First-principles data

crystal & space group & case & functional & result \\
\hline
Ca2SSe & R-3m & - & PET-MAD-S 1.6 (machine-learned potential) & volume 24.7 Å³ per atom \\
Li8ZrO6 & R-3 & +1.8% shear strain between [11-20] and [1-100] & SevenNet-l3i5+D3(BJ) (machine-learned potential) & energy relative to the unstrained cell 0.511 meV/atom; shear stress 1.032 GPa \\